First-principles data

## InAs0.3125Sb0.6875/In0.8125Ga0.1875Sb on In0.8125Ga0.1875Sb(001)
HSE06 + spin-orbit coupling results
remark: a layer has next to no gap
conduction-band offset (second layer minus the first layer): 0.299 eV
valence-band offset (first layer minus the second layer): -0.079 eV
calculated band gap of the first layer: -0.133 eV
calculated band gap of the second layer: 0.087 eV

## In0.1875Al0.8125As0.4375P0.5625/In0.1875Al0.3125Ga0.5P heterostructure, pseudomorphic on AlAs0.375P0.625(001)
HSE06 + spin-orbit coupling results
conduction-band offset (second layer minus the first layer): 0.189 eV
valence-band offset (first layer minus the second layer): 0.047 eV
calculated band gap of the first layer: 1.945 eV
calculated band gap of the second layer: 2.181 eV

## InxAl1−xP (x = 0.75)/In0.5625Ga0.4375As0.125P0.875 heterostructure, pseudomorphic on In0.75Al0.25P(001)
HSE06 + spin-orbit coupling results
conduction-band offset (second layer minus the first layer): -0.187 eV
valence-band offset (first layer minus the second layer): -0.262 eV
calculated band gap of the first layer: 1.963 eV
calculated band gap of the second layer: 1.514 eV

## ZnTe/InxAl1−xAs (x = 0.875) heterostructure, pseudomorphic on ZnTe(110)
HSE06 + spin-orbit coupling results
remark: this method failed a lab check: barrier for electrons
conduction-band offset (second layer minus the first layer): -1.444 eV

## In0.875Al0.125As0.625P0.375/InP heterostructure, pseudomorphic on InP(110)
HSE06 + spin-orbit coupling results
conduction-band offset (second layer minus the first layer): 0.082 eV
valence-band offset (first layer minus the second layer): 0.321 eV
calculated band gap of the first layer: 0.981 eV
calculated band gap of the second layer: 1.384 eV

## Si0.53125Ge0.46875/Ge on Si0.25Ge0.75(110)
HSE06 + spin-orbit coupling results
conduction-band offset (second layer minus the first layer): 0.137 eV
valence-band offset (first layer minus the second layer): -0.446 eV
calculated band gap of the first layer: 0.955 eV
calculated band gap of the second layer: 0.646 eV

## Cd0.9375Mg0.0625S0.5625Te0.4375/InAs heterostructure, pseudomorphic on InAs(110)
HSE06 + spin-orbit coupling results
remark: this method failed a lab check: barrier for electrons
conduction-band offset (second layer minus the first layer): -0.564 eV

## In0.5Al0.5Sb/In0.9375Ga0.0625As0.375Sb0.625 on In0.625Ga0.375Sb(001)
HSE06 + spin-orbit coupling results
remark: a layer has next to no gap
conduction-band offset (second layer minus the first layer): -0.931 eV
valence-band offset (first layer minus the second layer): -0.080 eV
calculated band gap of the first layer: 0.961 eV
calculated band gap of the second layer: -0.050 eV

## Cd0.5Mg0.5S0.6875Te0.3125/MgS0.625Te0.375 on CdS0.125Se0.875(001)
HSE06 + spin-orbit coupling results
conduction-band offset (second layer minus the first layer): 0.789 eV
valence-band offset (first layer minus the second layer): 0.113 eV
calculated band gap of the first layer: 1.976 eV
calculated band gap of the second layer: 2.877 eV

## Mg0.3125Cd0.0625Zn0.625O/ZnO heterostructure, pseudomorphic on ZnO(0001)
HSE06 + spin-orbit coupling results
conduction-band offset (second layer minus the first layer): -0.263 eV
calculated band gap of the first layer: 2.890 eV
calculated band gap of the second layer: 2.472 eV

## PbSnO3/La0.5Bi0.5Al0.75Sc0.25O3 on GdScO3(001)
a dielectric-dependent hybrid + spin-orbit coupling results
remark: this method failed a lab check: barrier for electrons
conduction-band offset (second layer minus the first layer): 0.968 eV

## KTa0.75Nb0.25O3/NaNbO3 on SrTiO3(001)
a dielectric-dependent hybrid + spin-orbit coupling results
remark: this method failed a lab check: barrier for electrons
conduction-band offset (second layer minus the first layer): -0.007 eV

## AlP1−xSbx (x = 0.125)/AlAs heterostructure, pseudomorphic on GaAs(110)
HSE06 + spin-orbit coupling results
conduction-band offset (second layer minus the first layer): 0.256 eV
valence-band offset (first layer minus the second layer): 0.030 eV
calculated band gap of the first layer: 1.683 eV
calculated band gap of the second layer: 1.969 eV

## β-(AlxGa1−x)2O3 (x = 0.125)/β-Al0.25In0.25Ga1.5O3 heterostructure, pseudomorphic on β-Ga2O3(010)
a dielectric-dependent hybrid + spin-orbit coupling results
conduction-band offset (second layer minus the first layer): -0.233 eV
calculated band gap of the first layer: 5.240 eV
calculated band gap of the second layer: 5.016 eV

## LaAl0.5Y0.5O3/La0.5Bi0.5Ga0.75In0.25O3 on KTaO3(001)
a dielectric-dependent hybrid + spin-orbit coupling results
remark: this method failed a lab check: barrier for electrons
conduction-band offset (second layer minus the first layer): -2.197 eV

## InxAl1−xP (x = 0.5)/AlxGa1−xAs (x = 0.9375) heterostructure, pseudomorphic on GaAs(001)
HSE06 + spin-orbit coupling results
conduction-band offset (second layer minus the first layer): 0.025 eV
valence-band offset (first layer minus the second layer): -0.257 eV
calculated band gap of the first layer: 2.199 eV
calculated band gap of the second layer: 1.968 eV